Calculated properties

aminated m-HfO$_{2}$(001) surface with bridging NH$_{2}$ and bridging OH coverages of 3.8 and 3.8 nm⁻², respectively, O atom (bonded to O, and to Hf of the surface; accepting an H bond from N) of intact adsorbed O3, surface coverage 0.95 nm⁻² by r2SCAN on r2SCAN+rVV10 geometries (remark: the surface is metastable, as it has a lower form; at best metastable, as a reacted form is lower; a bond of the surface opens) => Bader charge on O in the ground state -0.60 e, Bader charge on O in the core-hole state, including the charge of the hole -0.32 e, increase in the adsorbate's Bader electron population with the core hole (an overestimate of the charge transfer) 0.35
wurtzite GaN, boron–magnesium complex (B$_\text{Ga}$–Mg$_\text{Ga}$), charge 0, spin 1/2, about C1 symmetry, nucleus: Ga with 4 N at 1.92 to 1.94 Å, 1.94 Å from the atom with the most spin by r2SCAN on HSE06 geometries (remark: the isotropic part lacks core polarization; in a test radical the isotropic part was over 25% off the all-electron value) => ⁶⁹Ga isotropic hyperfine coupling -99.8 MHz, ⁶⁹Ga anisotropic hyperfine parameter b (A∥ = a + 2b) 3.09 MHz
gaseous PH(NEtMe)2, name: bis(ethylmethylamino)phosphine by binary-encounter-Bethe (BEB) theory on Hartree-Fock orbitals with an ωB97M-V threshold (remark: this method missed its lab check) => maximum total electron ionization cross section σ$_{max}$ 24.1 Å²
reaction Ir(EtCp)(chd)* → Ir(EtCp)* + chd* on Ir(111) precovered with 5.0 O per nm², 1.61 nm² cell, chd: 1,3-cyclohexadiene by r2SCAN+rVV10//rev-vdW-DF2 (remark: the same calculation in rev-vdW-DF2 missed its lab check on clean surfaces' barriers; the path may rise further; any barrier to entering the layer is left out; only an estimate, as no saddle converged) => energy of the activated complex relative to the reactant in the gas phase -1.63 eV
α-cristobalite SiO$_{2}$(101) surface with 4.9 single silanol groups per nm², band of the skeletal bend at CH bonded to two C and Hf (mixed with the bend of CH bonded to two C and Hf; skeletal bend at Hf bonded to 10 C, Cl and O; the higher in wavenumber of 2 such; 4 modes per cell) at the reacting site after the step O-H* + HfCp2Cl2 → O-Hf(C5H5)2Cl* + HCl, computational cell 1.6 nm² in area by DFT-PBEsol (remark: such values missed their lab check in r2SCAN+rVV10; the product may have lower forms) => harmonic band position averaged over modes with intensities as weights 828 cm⁻¹
H-substituted hexagonal MoSi$_{2}$(10$\bar{1}$1) (one Mo site, 1.7 Å below the Si-terminated surface), H displaced to one side of the vacant site, energy includes forming the vacancy by rev-vdW-DF2 (remark: metastable, as the impurity lies lower away from the site) => H height above the topmost atoms of the clean surface -0.73 Å, H displacement from the ideal lattice site 1.98 Å, distance between H and the closest Mo atom 1.80 Å, distance between H and the closest Si atom 1.87 Å, Bader charge on H -0.36 e, greatest distance moved by a host atom 0.28 Å
gas-phase dissociative ionization e⁻ + InMe(Me-amd) → InMe + Me-amd⁺ (rearranged) + 2 e⁻, Me-amd: N,N'-dimethylacetamidinato by CCSD(T)//ωB97X-D3(BJ) (remark: not checked against measurements) => thermodynamic threshold (T = 0 K) 10.22 eV
VN (P-6m2), Os on V's site, rich limits set by the pure elements or spontaneous vacancies, ignoring other compounds by RPBE on r2SCAN geometries (remark: not checked against measurements) => solution energy of Os under V-rich conditions, relative to bulk Os 3.63 eV, solution energy of Os under N-rich conditions, relative to bulk Os 1.68 eV
(0001)-oriented hexagonal La$_{2}$O$_{3}$ with a hydroxylated surface (OH coverage: 10.0 nm⁻²), band of the bend of OH bonded to Hf and two La (the lower in wavenumber of 2 such; one mode per cell) at the reacting site after the step O-H* + O-HfCl3* → (O)2HfCl2* + HCl (earlier: HfCl4 binds at O-H and loses Cl as HCl), computational cell 1.2 nm² in area by r2SCAN+rVV10 (remark: such values missed their lab check in r2SCAN+rVV10; one of several forms of this termination; the product may have lower forms) => wave number (harmonic) 601 cm⁻¹, harmonic band position after H → D exchange 446 cm⁻¹
amorphous gallium-zinc oxide (1:2 Ga:Zn), O atom (bonded to 1 Ga and 2 Zn; 2.85 Å from the defect) at an O vacancy holding one H (charge +1; as H on metal; the missing O was bonded to 1 Ga and 3 Zn; nearest metals Ga at 1.8 Å, Zn at 2.3 Å, Zn at 2.4 Å, Zn at 2.5 Å and Zn at 3.6 Å) by HSE06 on r2SCAN geometries (remark: such values missed their lab check; a learned potential made the glass) => C_Q(¹⁷O) -4.55 MHz
interstitial H in the GeO$_{2}$/Ge(110) interface region, within amorphous GeO$_{2}$, 0.9 Å off interface 2, attached to 1 O in charge state q = +1, to 1 O in charge state q = -1 by DFT-HSE06 (remark: one site in one model; the H stays a proton, with its electrons on the stack's own atoms) => net spin magnetic moment in charge state -1 0.00 Bohr magnetons, nearest-neighbour distance of the H atom (H–O), q = -1 0.976 Å, net atomic charge on the H atom from IAO population analysis, charge state -1 0.34 e
gaseous WCl3(NH2), name: amidotrichlorotungsten by G0W0@ωB97X-D3(BJ)//ωB97X-D3(BJ) (remark: not checked against measurements) => electron binding energy of occupied level 19, numbered downward from the highest with degenerate levels taken together 27.2 eV